DFT results

compound, case, theory, remark, result
the reaction Mo(HCl)NCl* → MoNCl* + HCl* on Mo/N-terminated β-Mo2N(001), -, harmonic transition-state theory on r²SCAN+rVV10//rev-vdW-DF2, the same calculation in rev-vdW-DF2 missed its lab check on barriers, "log10 of the forward rate constant in s⁻¹ (200 °C) 8.6; log10 of the forward rate constant in s⁻¹ (300 °C) 9.2; log10 of the forward rate constant in s⁻¹ (400 °C) 9.7; log10 of the backward rate constant in s⁻¹ (300 °C, per site at unit coverages) 7.5"
the reaction Al(CH3CH(CH2)CH3)2(acac)* → Al(CH3CH(CH2)CH3)2* + acac* on Al-terminated θ-CuAl2(001), acac: acetylacetonate, harmonic transition-state theory on RPBE//rev-vdW-DF2, DFT didn't follow the whole path, log10 of the forward rate constant in s⁻¹ (200 °C) 1.0; log10 of the forward rate constant in s⁻¹ (300 °C) 3.3; log10 of the forward rate constant in s⁻¹ (400 °C) 5.0; log10 of the reaction probability per collision from the gas (300 °C) -18.8